First-principles data

An O atom (bonded to 2 In, 1 Ga and 1 Zn; 3.76 Å from the defect) at interstitial H (charge +1; as a hydroxyl; nearest metals Zn at 2.3 Å, Zn at 2.3 Å, Zn at 2.6 Å, Zn at 2.6 Å and In at 2.8 Å) in InGaZnO₄ in the amorphous state was studied in LAK on r²SCAN geometries (remark: such values missed their lab check; a learned potential made the glass), where its C_Q(¹⁷O) equals 2.24 MHz.